DFT results

## amorphous multicomponent oxide with In, Ga and Zn cations in a mole ratio of 2:1:3, O atom (bonded to 1 In and 3 Zn; 2.31 Å from the defect) at an O vacancy holding two H (charge +2; as one H on metal and a hydroxyl; the missing O was bonded to 3 In and 1 Zn; nearest metals In at 2.0 Å, Zn at 2.3 Å, In at 2.4 Å, In at 2.8 Å and Zn at 2.8 Å)
DFT-r2SCAN results
remark: such values missed their lab check; a learned potential made the glass
electric quadrupole coupling constant C_Q of the O-17 nucleus: 1.99 MHz
asymmetry parameter η of the electric field gradient tensor: 0.48

## amorphous In₂O₃ (a-In₂O₃), O atom (bonded to 4 In; 3.59 Å from the defect) at interstitial H (charge +1; as a hydroxyl; nearest metals In at 2.4 Å, In at 2.4 Å, In at 2.5 Å, In at 2.7 Å and In at 3.5 Å)
LAK on r2SCAN geometries results
remark: such values missed their lab check; a learned potential made the glass; the structure isn't a minimum in HSE06
electric quadrupole coupling constant C_Q of the O-17 nucleus: -1.73 MHz

## amorphous multicomponent oxide with In, Ga and Zn cations in a mole ratio of 1:3:2, O atom (neighbours Ga at 1.85 Å (which has 4 O), Zn at 1.93 Å (4 O), In at 2.12 Å (4 O); 2.63 Å from the defect) at an O vacancy (charge +2; the missing O was bonded to 2 Ga; nearest metals Ga at 1.6 Å, Ga at 2.7 Å, Zn at 2.8 Å, Ga at 3.1 Å and In at 3.5 Å)
HSE06 on r2SCAN geometries results
remark: such values missed their lab check; a learned potential made the glass; includes a lasting rearrangement of the glass
electric quadrupole coupling constant C_Q of the O-17 nucleus: 6.26 MHz
asymmetry parameter η of the electric field gradient tensor: 0.13

## amorphous multicomponent oxide with In, Ga and Zn cations in a mole ratio of 1:2:1, O atom (bonded to 2 Ga and 1 Zn at 1.83 to 1.98 Å), undefected host, quenched structure no. 8
LAK on r2SCAN geometries results
remark: such values missed their lab check; a learned potential made the glass; the sign means little, as η is near 1
electric quadrupole coupling constant C_Q of the O-17 nucleus: -5.13 MHz

## amorphous Ga-Zn-O with Ga:Zn = 1:5, O atom (bonded to 4 Zn at 1.92 to 2.03 Å), undefected host, quenched structure no. 7
r2SCAN with semicore states results
remark: such values missed their lab check; a learned potential made the glass
electric quadrupole coupling constant C_Q of the O-17 nucleus: -2.19 MHz

## amorphous In-Ga-O with In:Ga = 3:1, O atom (bonded to 3 In; 2.74 Å from the defect) at an O vacancy holding one H (charge +1; as H on metal; the missing O was bonded to 4 In; nearest metals In at 1.9 Å, In at 2.3 Å, In at 2.6 Å, In at 2.8 Å and In at 3.3 Å)
DFT-r2SCAN results
remark: such values missed their lab check; a learned potential made the glass
electric quadrupole coupling constant C_Q of the O-17 nucleus: 4.95 MHz
asymmetry parameter η of the electric field gradient tensor: 0.12

## amorphous multicomponent oxide with In, Ga and Zn cations in a mole ratio of 2:3:1, O atom (bonded to 3 In and 1 Zn; 2.91 Å from the defect) at an O vacancy holding two H (charge +2; as one H on metal and a hydroxyl; the missing O was bonded to 1 In and 2 Ga; nearest metals Ga at 1.9 Å, In at 2.1 Å, Ga at 2.5 Å, In at 3.1 Å and Ga at 3.5 Å)
DFT-r2SCAN results
remark: such values missed their lab check; a learned potential made the glass
electric quadrupole coupling constant C_Q of the O-17 nucleus: -2.26 MHz
asymmetry parameter η of the electric field gradient tensor: 0.73

## amorphous multicomponent oxide with In, Ga and Zn cations in a mole ratio of 3:1:1, O atom (bonded to 3 In and 1 Ga; 3.92 Å from the defect) at an O vacancy with one H 3.6 Å away (charge -1; as H on metal; the missing O was bonded to 3 In; the metals nearest to the vacant site are Ga at 1.7 Å, In at 1.7 Å, In at 2.3 Å, In at 3.1 Å and In at 3.1 Å)
DFT-r2SCAN results
remark: such values missed their lab check; a learned potential made the glass; it may ionize in a larger cell; metals trap two of the electrons, and in HSE06 such forms are almost never as stable as charge +1
electric quadrupole coupling constant C_Q of the O-17 nucleus: 1.83 MHz
asymmetry parameter η of the electric field gradient tensor: 0.65

## amorphous Ga-Zn oxide (Ga:Zn = 1:2), O atom (bonded to 1 Ga and 3 Zn; 3.41 Å from the defect) at an O vacancy (charge +2; the missing O was bonded to 1 Ga and 2 Zn; nearest metals Zn at 1.8 Å, Ga at 1.9 Å, Zn at 2.2 Å, Ga at 3.1 Å and Zn at 3.4 Å)
HSE06 on r2SCAN geometries results
remark: such values missed their lab check; a learned potential made the glass; includes a lasting rearrangement of the glass
electric quadrupole coupling constant C_Q of the O-17 nucleus: 3.26 MHz

## amorphous In-Ga-O with In:Ga = 2:1, O atom (bonded to 3 In and 1 Ga; 2.80 Å from the defect) at an O vacancy holding two H (charge +2; as one H on metal and a hydroxyl; the missing O was bonded to 2 In and 1 Ga; nearest metals Ga at 1.9 Å, In at 2.2 Å, In at 2.2 Å, In at 3.4 Å and In at 3.7 Å)
LAK on r2SCAN geometries results
remark: such values missed their lab check; a learned potential made the glass
electric quadrupole coupling constant C_Q of the O-17 nucleus: -2.87 MHz

## low-density a-InGaZnO₄ (ρ = 4.75 g/cm³), O atom (bonded to 1 In, 1 Ga and 1 Zn; to 2 In, 1 Ga and 1 Zn without the defect; 2.24 Å from the defect) at an O vacancy (charge +2; the missing O was bonded to 1 In, 1 Ga and 2 Zn; nearest metals Zn at 1.9 Å, Ga at 2.2 Å, In at 2.6 Å, Zn at 2.7 Å and Zn at 3.0 Å)
LAK on r2SCAN geometries results
remark: such values missed their lab check; a learned potential made the glass; includes a lasting rearrangement of the glass
electric quadrupole coupling constant C_Q of the O-17 nucleus: 4.94 MHz

## amorphous multicomponent oxide with In, Ga and Zn cations in a mole ratio of 4:2:3, O atom (bonded to 1 In, 1 Ga and 1 Zn; 2.41 Å from the defect) at interstitial H (charge +1; as a hydroxyl; nearest metals In at 2.6 Å, In at 2.7 Å, In at 2.8 Å, In at 2.9 Å and Ga at 3.1 Å)
DFT-r2SCAN results
remark: such values missed their lab check; a learned potential made the glass
electric quadrupole coupling constant C_Q of the O-17 nucleus: 5.07 MHz
asymmetry parameter η of the electric field gradient tensor: 0.45

## amorphous In-Ga-O with In:Ga = 1:5, O atom (bonded to 3 Ga; 2.67 Å from the defect) at an O vacancy holding two H (charge 0; as two H on metals; the missing O was bonded to 3 Ga; nearest metals Ga at 1.9 Å, Ga at 2.0 Å, Ga at 2.1 Å, Ga at 3.7 Å and Ga at 3.9 Å)
LAK on r2SCAN geometries results
remark: such values missed their lab check; a learned potential made the glass
electric quadrupole coupling constant C_Q of the O-17 nucleus: 5.13 MHz

## amorphous Ga-Zn-O with Ga:Zn = 5:1, O atom (bonded to 2 Ga and 1 Zn at 1.87 to 1.96 Å), undefected host, quenched structure no. 5
LAK on r2SCAN geometries results
remark: such values missed their lab check; a learned potential made the glass; the sign means little, as η is near 1
electric quadrupole coupling constant C_Q of the O-17 nucleus: -3.64 MHz

## amorphous In-Ga-Zn oxide (In:Ga:Zn = 1:4:1), O atom (bonded to 1 In and 2 Ga; 3.20 Å from the defect) at interstitial H (charge -1; as a hydroxyl; nearest metals Ga at 2.4 Å, In at 2.4 Å, Ga at 2.5 Å, Zn at 2.6 Å and Ga at 2.7 Å)
DFT-r2SCAN results
remark: such values missed their lab check; a learned potential made the glass; metals trap two of the electrons, and in HSE06 such forms are almost never as stable as charge +1
electric quadrupole coupling constant C_Q of the O-17 nucleus: 6.39 MHz
asymmetry parameter η of the electric field gradient tensor: 0.78

## amorphous In-Zn-O with In:Zn = 1:5, O atom (bonded to 4 Zn; 2.90 Å from the defect) at an O vacancy holding two H (charge +2; as one H on metal and a hydroxyl; the missing O was bonded to 4 Zn; nearest metals Zn at 1.9 Å, Zn at 2.0 Å, Zn at 2.2 Å, Zn at 2.4 Å and Zn at 2.7 Å)
HSE06 on r2SCAN geometries results
remark: such values missed their lab check; a learned potential made the glass
electric quadrupole coupling constant C_Q of the O-17 nucleus: 0.73 MHz

## amorphous In-Zn oxide (In:Zn = 2:1), O atom (bonded to 4 In; 2.81 Å from the defect) at an O vacancy holding one H (charge +1; as H on metal; the missing O was bonded to 3 In and 1 Zn; nearest metals In at 1.9 Å, In at 2.3 Å, In at 2.3 Å, Zn at 2.7 Å and In at 3.3 Å)
LAK on r2SCAN geometries results
remark: such values missed their lab check; a learned potential made the glass; the sign means little, as η is near 1
electric quadrupole coupling constant C_Q of the O-17 nucleus: -0.77 MHz

## amorphous multicomponent oxide with In, Ga and Zn cations in a mole ratio of 3:2:1, O atom (bonded to 2 In and 1 Ga at 1.82 to 2.27 Å), undefected host, quenched structure no. 6
r2SCAN with semicore states results
remark: such values missed their lab check; a learned potential made the glass
electric quadrupole coupling constant C_Q of the O-17 nucleus: 5.24 MHz

## amorphous Ga-Zn-O with Ga:Zn = 1:1, O atom (neighbours Ga at 1.85 Å (which has 4 O), Ga at 1.86 Å (5 O), Zn at 2.00 Å (4 O); 1.65 Å from the defect) at an O vacancy (charge +2; the missing O was bonded to 2 Ga and 1 Zn; nearest metals Zn at 1.8 Å, Ga at 2.0 Å, Ga at 2.4 Å, Ga at 3.0 Å and Zn at 3.2 Å)
HSE06 on r2SCAN geometries results
remark: such values missed their lab check; a learned potential made the glass
electric quadrupole coupling constant C_Q of the O-17 nucleus: 6.15 MHz
asymmetry parameter η of the electric field gradient tensor: 0.61

## amorphous In-Ga-O with In:Ga = 1:1, O atom (bonded to 3 In and 1 Ga; to 2 In and 1 Ga without the defect; 3.79 Å from the defect) at an O vacancy (charge 0; the missing O was bonded to 3 In and 1 Ga; nearest metals In at 1.6 Å, In at 2.0 Å, Ga at 2.4 Å, In at 2.4 Å and In at 3.7 Å)
LAK on r2SCAN geometries results
remark: such values missed their lab check; a learned potential made the glass
electric quadrupole coupling constant C_Q of the O-17 nucleus: -2.56 MHz

## amorphous multicomponent oxide with In, Ga and Zn cations in a mole ratio of 10:1:1, O atom (bonded to 2 In and 1 Ga; 3.55 Å from the defect) at an O vacancy holding one H (charge +1; as H on metal; the missing O was bonded to 1 In, 1 Ga and 1 Zn; nearest metals Ga at 1.8 Å, Zn at 2.0 Å, In at 2.2 Å, In at 3.3 Å and In at 3.7 Å)
LAK on r2SCAN geometries results
remark: such values missed their lab check; a learned potential made the glass; the structure isn't a minimum in HSE06; the sign means little, as η is near 1
electric quadrupole coupling constant C_Q of the O-17 nucleus: 3.47 MHz

## amorphous In-Ga-Zn oxide (In:Ga:Zn = 1:1:2), O atom (bonded to 1 In and 3 Zn; 3.83 Å from the defect) at interstitial H (charge -1; as a hydroxyl; nearest metals Zn at 2.4 Å, Zn at 2.5 Å, Zn at 2.5 Å, Ga at 2.5 Å and Zn at 2.9 Å)
DFT-r2SCAN results
remark: such values missed their lab check; a learned potential made the glass; it may ionize in a larger cell; metals trap two of the electrons, and in HSE06 such forms are almost never as stable as charge +1
electric quadrupole coupling constant C_Q of the O-17 nucleus: 2.45 MHz
asymmetry parameter η of the electric field gradient tensor: 0.56

## amorphous multicomponent oxide with In, Ga and Zn cations in a mole ratio of 2:1:2, O atom (bonded to 1 In, 1 Ga and 1 Zn; to 1 In, 1 Ga and 2 Zn without the defect; 2.80 Å from the defect) at an O vacancy (charge +2; the missing O was bonded to 2 In, 1 Ga and 1 Zn; nearest metals Ga at 2.1 Å, Zn at 2.4 Å, In at 2.4 Å, In at 2.7 Å and Ga at 3.0 Å)
HSE06 on r2SCAN geometries results
remark: such values missed their lab check; a learned potential made the glass; includes a lasting rearrangement of the glass
electric quadrupole coupling constant C_Q of the O-17 nucleus: 3.95 MHz

## amorphous Ga₂O₃ (a-Ga₂O₃), O atom (bonded to 3 Ga; 2.51 Å from the defect) at an O vacancy (charge 0; the missing O was bonded to 3 Ga; nearest metals Ga at 1.4 Å, Ga at 1.5 Å, Ga at 2.8 Å, Ga at 3.2 Å and Ga at 3.3 Å)
HSE06 on r2SCAN geometries results
remark: such values missed their lab check; a learned potential made the glass
electric quadrupole coupling constant C_Q of the O-17 nucleus: 5.74 MHz